Calculated properties

Task: estimate the DFT-r2SCAN result for U2VN4 (I4/mmm) (spin-unpolarized).
Answer: density 11.44 g/cm³, cohesive energy 6.39 eV/atom and states at Fermi level 0.971 per eV per atom

Task: estimate the DFT-r2SCAN result for CsIr4B4 (P4_2/n).
Answer: density 12.82 g/cm³, energy above competing phases 215 meV/atom, cohesive energy 6.06 eV/atom and states at Fermi level 0.31 per eV per atom

Task: estimate the r2SCAN+rVV10 result for Cs3GaF6 (Fm-3m).
Answer: density 4.78 g/cm³ and cohesive energy 4.16 eV/atom

Task: estimate the DFT-r2SCAN result for RhNbO4 (Cmm2).
Answer: density 6.42 g/cm³, energy above competing phases -8 meV/atom and cohesive energy 5.94 eV/atom

Task: estimate the r2SCAN+rVV10 result for BaCaP2O6 (P312).
Answer: density 3.50 g/cm³, energy above competing phases 58 meV/atom and cohesive energy 5.81 eV/atom

Q: What does DFT-r2SCAN give for Tb3HO4 (P-6m2)?
A: The density is 8.34 g/cm³ and the energy above competing phases is 109 meV/atom.

Q: What does DFT-PBE give for La2TmMg (Fm-3m)?
A: The density is 6.05 g/cm³, the energy above competing phases is 54 meV/atom and the states at Fermi level is 1.18 per eV per atom.

Q: What does r2SCAN+rVV10 give for Cs3Li2Au3Se4 (P2/m)?
A: The density is 5.82 g/cm³ and the cohesive energy is 3.25 eV/atom.

Q: What does r2SCAN+rVV10 give for BiGeTaO6 (Cc)?
A: The density is 8.90 g/cm³, the energy above competing phases is 50 meV/atom and the cohesive energy is 5.80 eV/atom.

Task: estimate the DFT-r2SCAN result for KNaMgO2 (C2/c).
Answer: density 2.60 g/cm³, energy above competing phases 8 meV/atom and cohesive energy 3.81 eV/atom

Q: What does DFT-r2SCAN give for Co5Ni3B7 (Pmm2)?
A: The density is 7.54 g/cm³, the energy above competing phases is 48 meV/atom, the cohesive energy is 5.63 eV/atom and the states at Fermi level is 0.26 per eV per atom.

Task: estimate the r2SCAN+rVV10 result for Tl5Te2I (I4/mcm).
Answer: density 8.49 g/cm³, energy above competing phases -34 meV/atom and cohesive energy 2.73 eV/atom